First-principles data

| Formula | Symmetry | System | Functional | Remark | Site spin magnetisation (Voronoi-cell integration) [electrons] |
|---|---|---|---|---|---|
| o-HfO2 | Pca2_1, #29 | missing oxygen atom neighboring lanthanum at the hafnium position (VO–LaHf), charge 0, spin 1/2, on the O site with 3 Hf at a mean 2.10 Å, about C1 symmetry, nucleus: La with 7 O at 2.30 to 2.82 Å, part of the defect, 3.68 Å from the atom with the most spin | r²SCAN on HSE06 geometries | the electron may be partly the host's own | 0.207 |
| 4H-SiC | P6_3mc, #186 | phosphorus at the carbon position neighboring fluorine at the carbon position (PC–FC), 4H polytype, charge +1, spin 1/2, on the quasi-cubic site of C and the quasi-cubic site of C, about C1 symmetry, nucleus: P with 4 Si at 2.16 to 2.24 Å, part of the defect, 3.54 Å from the atom with the most spin | r²SCAN on HSE06 geometries | - | 0.021 |